Calculated properties

crystal  space group  system  functional  remark  result
Ag9ZnIn2  P4/mmm  -  PBEsol  -  electronic DOS in a window of about ±0.4 eV centered on the Fermi energy 0.297 states/eV per atom
MnMoP2  P6_3/mmc  neutral P vacancy, 32-atom cell  PBEsol  -  electronic DOS in a window of about ±0.4 eV centered on the Fermi energy 0.623 states/eV per atom; electron spin polarization in an energy window around E_F -7.31 %; net magnetic moment of the simulation cell (spin only) 11.31 μB; maximum atom-resolved spin moment 1.861 μB
Nb2Ni2GeSi  P4mm  -  r2SCAN  -  electronic DOS in a window of about ±0.4 eV centered on the Fermi energy 0.678 states/eV per atom
NbGeTe4  -  neutral Te vacancy (next to 2 Nb and 3 Te) in a sheet, 36-atom cell  rMS-RPBEl  doubtful: the cells may differ in a second way, such as a distortion that only some of them made, so their differences needn't come from the stated change  electronic DOS in a window of about ±0.4 eV centered on the Fermi energy 0.406 states/eV per atom
V6RhPt  Pm-3  Ir incorporated on the Rh sublattice, 1 in 4  HISS  -  electronic DOS in a window of about ±0.4 eV centered on the Fermi energy 0.614 states/eV per atom
Ni4Te3SO4  I4mm  -  PBEsol  -  electronic DOS in a window of about ±0.4 eV centered on the Fermi energy 0.649 states/eV per atom; electron spin polarization in an energy window around E_F -13.33 %; maximum atom-resolved spin moment 0.934 μB
Pd3ZnIn2  P4/mmm  Pt substituting for Pd (next to 4 In, 6 Pd and 4 Zn), 1 in 12  SOGGA  -  electronic DOS in a window of about ±0.4 eV centered on the Fermi energy 0.384 states/eV per atom
C54 titanium disilicide  Fddd  Rh incorporated on the Ti sublattice, 25% Rh  r2SCAN+SOC  -  electronic DOS in a window of about ±0.4 eV centered on the Fermi energy 0.345 states/eV per atom
Mg6Si2N  Fm-3m  Sn substituting for Mg, 1 in 48  LDA  -  electronic DOS in a window of about ±0.4 eV centered on the Fermi energy 0.316 states/eV per atom
SnInO4  I-4m2  Pb incorporated on the Sn sublattice, 1 in 5  r2SCAN+D3(BJ)  -  electronic DOS in a window of about ±0.4 eV centered on the Fermi energy 1.041 states/eV per atom
Pd5Ag  P4/mmm  neutral O in an interstitial position, 54-atom cell  PBEsol  -  electronic DOS in a window of about ±0.4 eV centered on the Fermi energy 1.363 states/eV per atom
Ti3AlC  R-3m  Mo incorporated on the Al sublattice, 1 in 7  r2SCAN  -  electronic DOS in a window of about ±0.4 eV centered on the Fermi energy 0.563 states/eV per atom
Sr2AuSb  P4/mmm  -  HSE06  -  electronic DOS in a window of about ±0.4 eV centered on the Fermi energy 0.252 states/eV per atom
ordered Ga0.25Al0.75P0.25Sb0.75  R3m  neutral Ga vacancy, 32-atom cell  PBEsol  -  electronic DOS in a window of about ±0.4 eV centered on the Fermi energy 0.291 states/eV per atom
Ti2Zr2MoC5  R3m  -  SG4  -  electronic DOS in a window of about ±0.4 eV centered on the Fermi energy 0.274 states/eV per atom
ordered ZrIrCuAl0.5Ga0.5  P-4m2  -  HSE06  -  electronic DOS in a window of about ±0.4 eV centered on the Fermi energy 0.509 states/eV per atom